First-principles data

When CrW in Cmmm is calculated with LDA, the density of states N(E) averaged over approximately E_F ± 0.2 eV is 0.686 states/eV per atom and the Fermi-surface average of v_F is 5.490 10⁵ m/s. When the Au-Cu-Al compound AuCu4Al5 in C2/m, #12 is calculated with LDA, the density of states N(E) averaged over approximately E_F ± 0.2 eV is 0.217 states/eV per atom. When CdAsTe3 in C2/m is calculated with rev-vdW-DF2 (remark: doubtful), the density of states N(E) averaged over approximately E_F ± 0.2 eV is 0.190 states/eV per atom. When the Ta-Be compound Ta2Be in I4/mcm, #140 (on the lattice of Ta2Ni) is calculated with LAK, the density of states N(E) averaged over approximately E_F ± 0.2 eV is 0.609 states/eV per atom.